First-principles data

| formula | symmetry | functional | reciprocal screening length [Å⁻¹] |
|---|---|---|---|
| Tl2Hg3Se4 | C2/c | a fit to the RPA's screening (on r2SCAN's bands) | 1.20 |
| cubic Ti(SeO3)2 | Pa-3 | a fit to the RPA's screening (on r2SCAN's bands) | 1.26 |
| Li2CdSiS4 | Pmn21 | a fit to the RPA's screening (on r2SCAN's bands) | 1.23 |
| KAg2PS4 | I-42m | a fit to the RPA's screening (on r2SCAN's bands) | 1.28 |
| Na2SbAsSe4 | C2 | a fit to the RPA's screening (on r2SCAN's bands) | 1.14 |
| monoclinic ZnGaSiAs3 | Cm | a fit to the RPA's screening (on r2SCAN's bands) | 1.21 |
| monoclinic thallium indium chloride TlInCl2 | P21/m | a fit to the RPA's screening (on r2SCAN's bands) | 1.18 |
| InSiHS | P21/m | a fit to the RPA's screening (on r2SCAN's bands) | 1.09 |
| trigonal barium silver telluride BaAg2Te2 | P-3m1 | a fit to the RPA's screening (on r2SCAN's bands) | 1.21 |
| tetragonal TlBAs2 | I-42d | a fit to the RPA's screening (on r2SCAN's bands) | 1.24 |
| monoclinic TlPaOCl4 | C2/m | a fit to the RPA's screening (on r2SCAN's bands) | 1.26 |
| hexagonal lithium hydride LiH | P63/mmc | a fit to the RPA's screening (on r2SCAN's bands) | 1.12 |
| orthorhombic HgICl | I212121 | a fit to the RPA's screening (on r2SCAN's bands) | 1.17 |
| hexagonal potassium beryllium phosphide KBeP | P63/mmc | a fit to the RPA's screening (on r2SCAN's bands) | 1.20 |
| orthorhombic Na7(HPO4)2(PO4) | Pmn21 | a fit to the RPA's screening (on r2SCAN's bands) | 1.33 |
| monoclinic PN2H | Cc | a fit to the RPA's screening (on r2SCAN's bands) | 1.41 |